First-principles data

HfO2, primary knock-on oxygen atom, monoclinic baddeleyite, a < b < c, β = 99°, bonded to 4 Hf, 192-atom supercell at 0 K, recoil about 3° off a bond axis, pointing away from that neighbour, 43° from pointing at a bonded neighbour, 129° from the c axis, impact parameter 0.9 Å to the O atom 3.7 Å ahead
functional: r2SCAN molecular dynamics
remark: this method missed its lab check in oxides; from the kinematics of one head-on collision with a free atom
threshold H ion energy for any lasting displacement damage: 153 eV
threshold He ion energy for any lasting displacement damage: 53.4 eV
threshold B ion energy for any lasting displacement damage: 35.5 eV
threshold F ion energy for any lasting displacement damage: 34.5 eV
threshold Ar ion energy for any lasting displacement damage: 41.9 eV
threshold As ion energy for any lasting displacement damage: 59.0 eV

Ni2Al3 (P-3m1), P migration by the interstitial mechanism, at rest P takes a site of Al and pushes that atom out, in the fastest direction, within the (001) plane, under 1 bar each of PH3 and H2, as if the solution stayed dilute and no compound formed
functional: r2SCAN + harmonic transition-state theory
remark: not checked against measurements; one saddle of the network is mostly a move of host atoms, with an assumed prefactor
base-10 logarithm of the permeability in atoms per meter per second at 100 °C: -1.3
base-10 logarithm of the permeability in atoms per meter per second at 400 °C: 9.7
base-10 logarithm of the permeability in atoms per meter per second at 800 °C: 14.9

the reaction Rh(CF3C(O)CC(CF3)O)(CO)2* → Rh(CO)2* + CF3C(O)CC(CF3)O* on Rh(100)
functional: optB88-vdW//rev-vdW-DF2
remark: this method puts whole depositions too far uphill
energy change of the surface reaction, each species adsorbed on its own: -0.47 eV

rhombohedral LaAlO3 (R-3c, #167), Ag atom occupying an Al lattice site
functional: DD-RSH-CAM
zero-phonon energy for electron capture at a centre of charge 0: 3.60 eV
relaxation energy E_rel (electron capture, initial charge 0): 1.19 eV
average phonon energy ⟨ħω⟩ for electron trapping at a defect of charge 0: 82 meV
lower-bound Huang-Rhys factor for capture of an electron by the defect with charge 0: 14.5
classical ΔEb for nonradiative electron capture at charge 0: 1.23 eV
PL peak position for radiative electron capture by the 0 charge state: 2.41 eV

tetragonal rutile SnO2, Sb atom occupying a Sn lattice site complexed with a Sn vacancy defect, energetically preferred configuration in each charge state
functional: r²SCAN
remark: not checked against measurements
trace of the relaxation volume tensor for q = -3, EF at the VBM: 5.8 Å^3
ΔV_rel (q = -3, EF = EC): -19.9 Å^3
slope of defect formation energy vs. (001) biaxial tensile strain, charge state -3, Fermi level at VBM: -127 meV/%
∂E_form/∂ε for [100] uniaxial loading with free lateral relaxation, tensile strain positive, charge -3, Fermi energy at the VBM: -25 meV/%

amorphous oxide of In and Ga in the atomic ratio 1:2, O atom (bonded to 1 In and 2 Ga at 1.84 to 2.17 Å), pristine structure from quench run 6
functional: r²SCAN
remark: such values missed their lab check; a learned potential made the glass
¹⁷O C_Q: -5.41 MHz
electric field gradient asymmetry parameter: 0.83

clean hexagonal La2O3(0001), Cl atom (in Cl4Si2; bonded to Si, and to La of the surface; one of 2 alike) of reacted Si2Cl6 (split into Cl4Si2 (on La and O) and 2 × Cl (on La)), at a coverage of 0.83/nm²
functional: r2SCAN+rVV10
remark: other products may be lower
internuclear distance of the chlorine-silicon bond: 2.09 Å
distance from adsorbate Cl to the bonded surface La atom: 3.18 Å
perpendicular height above the outermost heavy atom of the adsorbate-free substrate: 2.7 Å

Ru(0001) (clean), band of the antisymmetric W-F stretch of F bonded to Ru and W (the higher in wavenumber of 2 such; one mode per cell) at the reacting site after the step WF6 → WF5* + F*, cell covering 1.0 square nanometres
functional: GGA-PBEsol
remark: such values missed their lab check in r2SCAN+rVV10; the product may have lower forms
harmonic frequency: 477 cm⁻¹

parallel bilayer of GaSe-type InS on SnSe2 in AbC AbbA stacking, stacking sequence read from the bottom up, capital letters denote anions, lattice-matched by strain
functional: HSE06 on r2SCAN+rVV10 geometries
remark: not checked against measurements
valence band maximum at 0.25 of the way from Γ to M relative to the upper vacuum level: -6.593 eV
share of the VBM partial charge density in layer 1 from the bottom: 100 %
share of the VBM partial charge density in layer 2 from the bottom: 0.00 %
conduction band edge at M with respect to the vacuum level above the slab: -5.098 eV
layer-projected weight of the conduction band minimum (CBM) on layer 1 from the bottom: 97 %
layer-projected weight of the conduction band minimum (CBM) on layer 2 from the bottom: 3 %

a 6-atom Fe cluster on Ta(110), lowest form found, unreacted with the surface
functional: RPBE
remark: the same calculation in r2SCAN+rVV10 missed its lab check
average adatom–adatom binding energy per atom of the cluster, isolated-adatom reference (positive = attractive): 0.15 eV
ΔE for detaching one adatom to infinite separation on the surface: 0.22 eV
energy per atom relative to the bulk metal: 0.14 eV
cluster binding energy per atom with respect to atoms in vacuum (> 0 if bound): 4.13 eV
fragmentation energy into adsorbed clusters of 4 and 2 atoms: 0.31 eV
fragmentation energy into adsorbed clusters of 3 and 3 atoms: 0.32 eV

a 5-atom Zn cluster on bare Si(100), with buckled dimers (p(2×2)), unreacted with the surface
functional: rev-vdW-DF2
remark: the same calculation in r2SCAN+rVV10 missed its lab check
E_upright/heaped − E_flat: 0.52 eV

NiSi2 (Fm-3m), interstitial Mn
functional: r²SCAN
remark: not checked against measurements
solution energy of Mn relative to bulk Mn: 0.42 eV

single Ta adatom on 3% biaxially tensile-strained Cu(111)
functional: GGA-PBEsol
remark: not checked against measurements
Ed (hopping, easiest direction): 0.070 eV

amorphous oxide of In and Zn in the atomic ratio 5:1, In atom (neighbours O at 2.00, 2.05, 2.09 and 2.13 Å; nearest metal Zn at 3.16 Å; 3.96 Å from the defect) at interstitial H (charge +1; as a hydroxyl; nearest metals In at 2.6 Å, In at 2.7 Å, In at 2.8 Å, In at 2.9 Å and In at 3.1 Å)
functional: r2SCAN ΔSCF
remark: not checked against measurements; a learned potential made the glass; without the cell's charged background, about 0.2 eV higher per unit of positive charge
In 3d core-level binding energy shift relative to the In average in the defect-free film: 0.14 eV

TaN (P-62m, #189), Ag diffusing interstitially
functional: RPBE on r2SCAN geometries
remark: not checked against measurements
in-plane migration barrier, (001) plane: 2.67 eV
migration energy for three-dimensional diffusion: 2.75 eV
energy of the true interstitial relative to the lowest-energy configuration, in which it occupies a host site: 0.57 eV
interstitial migration energy Em along a path that never takes a substitutional site: 2.10 eV

ZnInGaO4 (R3m, #160), Ce atom occupying a Ga lattice site, ordered model, q = +1
functional: HSE06
remark: its small supercell probably lowers the symmetry
Ce–O interatomic distance (3 closest O neighbours): 2.12 Å
Ce–O stretching force constant for the 3 nearest O neighbors: 11.0 eV/Å²
distance between Ce and its 4th closest O neighbour: 2.13 Å
Ce–O stretching force constant for the 4th nearest O atom: 9.0 eV/Å²
distance between Ce and its 5th closest O neighbour: 2.14 Å
Ce–O stretching force constant for the 5th nearest O atom: 7.8 eV/Å²

OH-terminated α-cristobalite SiO2(101) bearing 4.9 single Si–OH groups per square nanometer, C atom (in a molecule with no bond to the surface; bonded to 3 H and N) of intact adsorbed MeNH2, at a coverage of 0.61/nm²
functional: PBEsol ΔSCF on r2SCAN+rVV10 geometries
remark: its lab check passed, but had no case like this
C 1s binding energy (referenced to the vacuum level of the adsorbate-free surface, calibrated to one measured line): 291.52 eV

rutile GeO2 (P42/mnm), Ga on Ge's site next to a vacancy of O, charge -1
functional: r²SCAN
remark: the vacancy's electrons may be shared out unevenly
Bader effective charge of an individual O atom at a distance of 3.5 Å from the defect center: -1.28 e

AlN, Ga atom occupying an Al lattice site complexed with an Al vacancy defect, charge -2, spin 1/2, about Cs symmetry, nucleus: N with 3 Al at 1.79 to 1.80 Å, 3.48 Å from the atom with the most spin, mean of 2 alike
functional: r2SCAN on HSE06 geometries
remark: in a test radical the isotropic part was over 25% off the all-electron value
¹⁴N isotropic hyperfine coupling constant: 3.46 MHz
¹⁴N anisotropic hyperfine constant b (A∥ = a + 2b): 2.28 MHz

Ga_SnV_S defect pair in a free-standing 1T-SnS2 monolayer
functional: r2SCAN+rVV10
remark: not checked against measurements
formation energy when neutral (from solid Ga, α-Sn and α-S): 1.50 eV

GaN, Be atom occupying a Ga lattice site complexed with a N vacancy defect, spin magnetic moments of 0 and 1 μB in charge states +2 and +1, respectively
functional: DD-r2SCAN
remark: one charge is never the lowest (negative U); such values missed their lab check
E_rel (q = +2, from the q = +1 geometry): 0.98 eV
HR factor, q = +2, starting at the q = +1 geometry: 43
1D effective phonon energy ħΩ, charge +2, +2/+1 CCD: 20 meV
E_rel (q = +1, from the q = +2 geometry): 1.04 eV
HR factor, q = +1, starting at the q = +2 geometry: 42
1D effective phonon energy ħΩ, charge +1, +2/+1 CCD: 22 meV

MgO, C atom occupying an O lattice site, μ_tot(q = +3) = 1 μB, μ_tot(q = +2) = 2 μB, q = +2 in a metastable atomic configuration
functional: HSE06
remark: it has rearranged away from the named sites; one charge is never the lowest (negative U)
transition level ε(2+/3+) measured from the VBM: 4.01 eV
transition level ε(2+/3+) measured down from the CBM: 2.53 eV

anatase (TiO2), Ni atom occupying a Ti lattice site, charge 0, atom: O with 1 Ni at 1.87 Å and 2 Ti at 1.94 Å, 1.9 Å from the defect
functional: r2SCAN ΔSCF
remark: such values missed their lab check; metastable, as the same atoms form a lower defect
O 1s core-level binding energy shift from the defect-free crystal: 0.09 eV
initial-state contribution to the O 1s core-level shift relative to the perfect crystal: 0.43 eV
final-state contribution to the O 1s core-level shift relative to the perfect crystal: -0.34 eV

4H-SiC (P6_3mc, #186), Ti atom occupying a C lattice site, 4H, h-site C, charge +1, 1 unpaired electron, Ti relaxed away from the site like an interstitial beside a vacancy, without free-carrier scattering, averaged over crystal directions
functional: PBEsol (partly with r2SCAN force constants) + T-matrix and Boltzmann transport
remark: the same calculation in r2SCAN missed its lab check on dopants that give free carriers; the defect's scattering is probably a little low; leaves out scattering by the defect's spin or reorientation; rough, as it's largely extrapolated to long waves; from a small supercell, whose images affect the defect strongly
lattice thermal conductivity κL (300 K, 1e21 defects/cm³): 57.7 W/mK